{"formula": "perovskite-structured BaTiO3", "case": "(001) film coherently strained to SrVO3, space group P4mm, pseudocubic axes with a ≤ b", "xc": "LDA", "remark": "not checked against measurements; the cell is polar, so this may be a frozen ferroelectric's response", "polarization estimated from nominal ionic charges [μC/cm2]": 40.9}
{"formula": "perovskite SrHfO3 with 2 Nb for Hf and 1 Sr vacancy in 8 formula units", "case": "lowest arrangement found, stress-free, space group P1, pseudocubic axes a ≤ b ≤ c", "xc": "LDA", "remark": "not checked against measurements; the cell is polar, so this may be a frozen ferroelectric's response; includes local shifts around the defects", "polarization estimated from nominal ionic charges [μC/cm2]": 4.3}
{"formula": "a (001) superlattice of anatase TiO2 and ZrO2", "case": "1 and 1 cation planes in turn, stress-free, space group C2, the ideal anatase cell's axes a ≤ b", "xc": "r²SCAN+rVV10", "remark": "not checked against measurements; the cell is polar, so this may be a frozen ferroelectric's response", "polarization estimated from nominal ionic charges [μC/cm2]": 10.8}
{"formula": "perovskite-structured CaTiO3", "case": "(001) layer, -3% equibiaxial strain, Pm space group, pc axes a ≤ b", "xc": "PBEsol", "remark": "not checked against measurements; the cell is polar, so this may be a frozen ferroelectric's response", "polarization estimated from nominal ionic charges [μC/cm2]": 21.5}
{"formula": "anatase-type TiO2 containing 1 interstitial H and 1 Ti-site Er for every 8 formula units", "case": "most stable of the configurations tested, unstressed, P1 space group, axes in the ideal anatase setting with a ≤ b", "xc": "PBEsol", "remark": "not checked against measurements; functionals disagree on whether it's polar; the cell is polar, so this may be a frozen ferroelectric's response; includes local shifts around the defects", "polarization estimated from nominal ionic charges [μC/cm2]": 5.5}
{"formula": "perovskite (SrTiO3)_8 cell with Bi occupying 1 and Li occupying 1 of the Sr positions", "case": "lowest arrangement found, stress-free, space group Pmm2, pseudocubic axes a ≤ b ≤ c", "xc": "LDA", "remark": "not checked against measurements; the cell is polar, so this may be a frozen ferroelectric's response; its symmetry isn't settled; omits the quantum motion that keeps real SrTiO3 non-polar; includes local shifts around the defects", "polarization estimated from nominal ionic charges [μC/cm2]": 33.1}
{"formula": "perovskite CaTiO3 with 1 Ti substituting for Ca and 1 Ca vacancy per 8 formula units", "case": "lowest arrangement found, stress-free, space group Pmm2, pseudocubic axes a ≤ b ≤ c", "xc": "PBEsol", "remark": "not checked against measurements; the cell is polar, so this may be a frozen ferroelectric's response; includes local shifts around the defects", "polarization estimated from nominal ionic charges [μC/cm2]": 41.7}
{"formula": "rutile TiO2 with 1 Ca for Ti and 2 Ta for Ti in 16 formula units", "case": "lowest arrangement found, stress-free, space group P1, the ideal rutile cell's axes a ≤ b", "xc": "LDA", "remark": "not checked against measurements; the rutile cell can't hold a distortion that may lower it; functionals disagree on how polar it is; the cell is polar, so this may be a frozen ferroelectric's response; undoped rutile TiO2 comes out much too soft; includes local shifts around the defects", "polarization estimated from nominal ionic charges [μC/cm2]": 4.1}
{"formula": "Ti- and O-deficient SrTiO3 perovskite (1 V_Ti and 2 V_O in 8 formula units)", "case": "lowest-energy config. found, stress = 0, SG P1, pseudocubic a ≤ b ≤ c", "xc": "PBEsol", "remark": "not checked against measurements; the cell is polar, so this may be a frozen ferroelectric's response; omits the quantum motion that keeps real SrTiO3 non-polar; includes local shifts around the defects", "polarization estimated from nominal ionic charges [μC/cm2]": 13.4}
{"formula": "TiO2 in the anatase structure with 1 interstitial Sc accompanying 3 Sc-for-Ti substitution per 16 formula units", "case": "most stable of the configurations tested, unstressed, P1 space group, axes in the ideal anatase setting with a ≤ b", "xc": "LDA", "remark": "not checked against measurements; the cell is polar, so this may be a frozen ferroelectric's response; includes local shifts around the defects", "polarization estimated from nominal ionic charges [μC/cm2]": 5.4}
{"formula": "Sn-substituted rutile TiO2 (2 Sn_Ti per 8-f.u. cell)", "case": "stress-free P1 structure, single quasirandom configuration, undistorted rutile axes chosen so that a ≤ b", "xc": "LDA", "remark": "not checked against measurements; functionals disagree on how polar it is; the cell is polar, so this may be a frozen ferroelectric's response; undoped rutile TiO2 comes out much too soft; includes local shifts around the defects", "polarization estimated from nominal ionic charges [μC/cm2]": 4.6}
{"formula": "perovskite SrTiO3:Ba (1 Ba_Sr per 4 f.u.)", "case": "(111) film at +2% biaxial strain, space group Pm, pseudocubic axes a ≤ b ≤ c", "xc": "PBEsol", "remark": "not checked against measurements; for one orientation of the dopants; the cell is polar, so this may be a frozen ferroelectric's response; omits the quantum motion that keeps real SrTiO3 non-polar; includes local shifts around the defects", "polarization estimated from nominal ionic charges [μC/cm2]": 25.7}
{"formula": "rutile-type TiO2", "case": "(100) film clamped to the lattice of SnO2, space group Pnn2, the ideal rutile cell's axes", "xc": "r²SCAN+rVV10", "remark": "not checked against measurements; the cell is polar, so this may be a frozen ferroelectric's response; undoped rutile TiO2 comes out much too soft", "polarization estimated from nominal ionic charges [μC/cm2]": 53.7}
{"formula": "rutile TiO2 with 1 Ti replaced by In and 1 by Ta in a supercell of 8 formula units", "case": "most stable configuration found, cell and ions fully relaxed, P1 symmetry, ideal rutile axes (a ≤ b)", "xc": "r²SCAN+rVV10", "remark": "not checked against measurements; functionals give different space groups; the cell is polar, so this may be a frozen ferroelectric's response; undoped rutile TiO2 comes out much too soft; includes local shifts around the defects", "polarization estimated from nominal ionic charges [μC/cm2]": 4.1}
{"formula": "perovskite SrTiO3:Zr (1 Zr_Ti per 4 f.u.)", "case": "pseudomorphic (110) layer, equibiaxial strain +2%, crystal symmetry P1, pseudocubic axis convention a ≤ b", "xc": "PBEsol", "remark": "not checked against measurements; for one orientation of the dopants; the cell is polar, so this may be a frozen ferroelectric's response; omits the quantum motion that keeps real SrTiO3 non-polar; includes local shifts around the defects", "polarization estimated from nominal ionic charges [μC/cm2]": 18.2}
{"formula": "perovskite SrTiO3:Ba (3 Ba_Sr per 4 f.u.)", "case": "lowest arrangement found, (001) film at -1% biaxial strain, space group Pm, pseudocubic axes a ≤ b", "xc": "r²SCAN+rVV10", "remark": "not checked against measurements; functionals give different space groups; for one orientation of the dopants; the cell is polar, so this may be a frozen ferroelectric's response; omits the quantum motion that keeps real SrTiO3 non-polar; includes local shifts around the defects", "polarization estimated from nominal ionic charges [μC/cm2]": 20.9}
{"formula": "perovskite SrTiO3", "case": "(110) film at +3% biaxial strain, space group Cc, pseudocubic axes a ≤ b", "xc": "LDA", "remark": "not checked against measurements; the cell is polar, so this may be a frozen ferroelectric's response; omits the quantum motion that keeps real SrTiO3 non-polar", "polarization estimated from nominal ionic charges [μC/cm2]": 22.9}
{"formula": "perovskite-structured NaTaO3", "case": "(001) film at +3% biaxial strain, space group Cc, pseudocubic axes a ≤ b", "xc": "PBEsol", "remark": "not checked against measurements; the cell is polar, so this may be a frozen ferroelectric's response; the soft mode is very sensitive to the pseudopotentials", "polarization estimated from nominal ionic charges [μC/cm2]": 25.8}
{"formula": "rutile-structured TiO2 with 2 lanthanum substituted for titanium and 2 interstitially incorporated lithium per 8 formula units", "case": "lowest arrangement found, stress-free, space group Ima2, the ideal rutile cell's axes a ≤ b", "xc": "LDA", "remark": "not checked against measurements; the cell is polar, so this may be a frozen ferroelectric's response; undoped rutile TiO2 comes out much too soft; includes local shifts around the defects", "polarization estimated from nominal ionic charges [μC/cm2]": 30.3}
{"formula": "perovskite SrTiO3:C (1 C_Ti per 8 f.u.)", "case": "stress-free, space group P1, pseudocubic axes a ≤ b ≤ c", "xc": "r²SCAN+rVV10", "remark": "not checked against measurements; the cell is polar, so this may be a frozen ferroelectric's response; omits the quantum motion that keeps real SrTiO3 non-polar; includes local shifts around the defects", "polarization estimated from nominal ionic charges [μC/cm2]": 32.8}
{"formula": "rutile TiO2 with 1 Ti replaced by La and 1 by V in a supercell of 8 formula units", "case": "most stable configuration found, cell and ions fully relaxed, P1 symmetry, ideal rutile axes (a ≤ b)", "xc": "r²SCAN+rVV10", "remark": "not checked against measurements; the rutile cell is partly reconstructed; the cell is polar, so this may be a frozen ferroelectric's response; undoped rutile TiO2 comes out much too soft; includes local shifts around the defects", "polarization estimated from nominal ionic charges [μC/cm2]": 15.2}
{"formula": "rutile TiO2 with 1 Ti replaced by Al and 1 by Ta in a supercell of 8 formula units", "case": "lowest-energy config. found, film: (110), biaxial strain: +2%, SG P1, axes: ideal rutile with a ≤ b", "xc": "PBEsol", "remark": "not checked against measurements; for one orientation of the dopants; the cell is polar, so this may be a frozen ferroelectric's response; undoped rutile TiO2 comes out much too soft; includes local shifts around the defects", "polarization estimated from nominal ionic charges [μC/cm2]": 15.3}
{"formula": "Ga/P co-substituted anatase TiO2 with 1 Ga and 1 P on the Ti sublattice per 8 f.u.", "case": "most stable of the configurations tested, unstressed, P1 space group, axes in the ideal anatase setting with a ≤ b", "xc": "PBEsol", "remark": "not checked against measurements; the cell is polar, so this may be a frozen ferroelectric's response; includes local shifts around the defects", "polarization estimated from nominal ionic charges [μC/cm2]": 12.9}
{"formula": "SrTiO3-based perovskite alloy with 3 Y on the Sr sublattice and 3 Al on the Ti sublattice per 8 formula units", "case": "one special quasirandom structure, stress-free, space group P1, pseudo-cubic axes ordered a ≤ b ≤ c", "xc": "LDA", "remark": "not checked against measurements; the cell is polar, so this may be a frozen ferroelectric's response; omits the quantum motion that keeps real SrTiO3 non-polar; includes local shifts around the defects", "polarization estimated from nominal ionic charges [μC/cm2]": 8.1}
{"formula": "SrTiO3-based perovskite alloy with 1 In on the Ti sublattice and 1 F on the O sublattice per 4 formula units", "case": "lowest-energy config. found, stress = 0, SG P1, pseudocubic a ≤ b ≤ c", "xc": "r²SCAN+rVV10", "remark": "not checked against measurements; the cell is polar, so this may be a frozen ferroelectric's response; omits the quantum motion that keeps real SrTiO3 non-polar; includes local shifts around the defects", "polarization estimated from nominal ionic charges [μC/cm2]": 7.5}
{"formula": "perovskite SrTiO3 with 4 Ca for Sr in 8 formula units", "case": "one quasi-random cell, (001) film at +2% biaxial strain, space group Pm, pseudocubic axes a ≤ b", "xc": "r²SCAN+rVV10", "remark": "not checked against measurements; the perovskite cell's tilts and polarity may come from its cation order; for one orientation of the dopants; the cell is polar, so this may be a frozen ferroelectric's response; omits the quantum motion that keeps real SrTiO3 non-polar; includes local shifts around the defects", "polarization estimated from nominal ionic charges [μC/cm2]": 34.4}
{"formula": "anatase polymorph of TiO2 with 1 O-site vacancy and substitution of 1 Ti by Mg per 8 formula units", "case": "energetically most favorable arrangement found, no external stress, Cm space group, axes of the anatase parent cell with a ≤ b", "xc": "r²SCAN+rVV10", "remark": "not checked against measurements; the anatase cell is probably only metastable; an anion lies between two sites, so this means little; the cell is polar, so this may be a frozen ferroelectric's response; includes local shifts around the defects", "polarization estimated from nominal ionic charges [μC/cm2]": 7.0}
{"formula": "perovskite-structured BiAlO3", "case": "SG R3c, σ_ij = 0, pseudocubic a ≤ b ≤ c", "xc": "r²SCAN+rVV10", "remark": "not checked against measurements; the cell is polar, so this may be a frozen ferroelectric's response", "polarization estimated from nominal ionic charges [μC/cm2]": 53.8}
{"formula": "(001)-oriented TiO2/SiO2 superlattice in the rutile structure", "case": "3 then 1 cation planes per repeat, zero-stress cell, Amm2 (No. 38), axes as in ideal rutile, a ≤ b", "xc": "PBEsol", "remark": "not checked against measurements; the cell is polar, so this may be a frozen ferroelectric's response; undoped rutile TiO2 comes out much too soft", "polarization estimated from nominal ionic charges [μC/cm2]": 21.9}
{"formula": "oxygen-deficient Al-doped rutile TiO2 (2 Ti-site Al and 1 O vacancy in 8 f.u.)", "case": "lowest-energy configuration found, (110) film under +2% biaxial strain, space group Cm, ideal rutile axes with a ≤ b", "xc": "PBEsol", "remark": "not checked against measurements; the cell is polar, so this may be a frozen ferroelectric's response; undoped rutile TiO2 comes out much too soft; includes local shifts around the defects", "polarization estimated from nominal ionic charges [μC/cm2]": 16.7}
{"formula": "perovskite-structured BaZrO3", "case": "(001) film at +3% biaxial strain, space group Ima2, pseudocubic axes a ≤ b", "xc": "PBEsol", "remark": "not checked against measurements; functionals disagree on how polar it is; the cell is polar, so this may be a frozen ferroelectric's response", "polarization estimated from nominal ionic charges [μC/cm2]": 10.8}
{"formula": "rutile-type TiO2", "case": "(100) film clamped to the lattice of RuO2, space group Pnn2, the ideal rutile cell's axes", "xc": "PBEsol", "remark": "not checked against measurements; the cell is polar, so this may be a frozen ferroelectric's response; undoped rutile TiO2 comes out much too soft", "polarization estimated from nominal ionic charges [μC/cm2]": 37.0}